First-principles data

crystal & space group & case & functional & remark & computed energy gap [eV] \\
\hline
Pt2TeS3 & P-3m1 & - & HSE06+D3(BJ) & doubtful: it relaxed to a cell whose proportions differ from the given one's by over 8% & 0.0 \\
MgZr$_{2}$Rh & P4mm & +0.5% uniaxial strain along [110] & HSE06 hybrid DFT & - & 0.0 \\